First-principles data

## Si(001) 2×1 surface without co-adsorbates, reaction SiHCl* → SiCl* + H* (decomposition of an adsorbed fragment; the group's H moves to a surface Si atom that is bonded to its site) bridging neighbouring atoms of two dimers in one row (Si and Si), 2.36 nm² simulation cell
r2SCAN+rVV10 results
d(H–Si) at the TS (bond formed): 1.74 Å
d(Si–H) at the TS (bond cleaved): 1.79 Å
lower limit of the transition-state imaginary frequency: 226 cm-1

## SiOCH, modeled as methylated amorphous SiO<sub>2</sub> with 2.8 Si-CH<sub>3</sub> and 1.4 OH per nm², reaction O-H* + Si3H8 → O-SiH2(SiH3)* + SiH4, 1.45 nm² periodic slab model
r2SCAN+rVV10 results
remark: one patch of a glass that a learned potential made; the slab may have a lower form
d<sub>TS</sub>(H–Si) of the bond formed in the reaction: 2.11 Å
d<sub>TS</sub>(Si–O) of the bond formed in the reaction: 1.83 Å
d<sub>TS</sub>(O–H) of the bond cleaved in the reaction: 1.06 Å
Si-Si distance at the transition state, for a bond that the reaction breaks: 2.73 Å
TS imaginary frequency (lower bound): 500 cm-1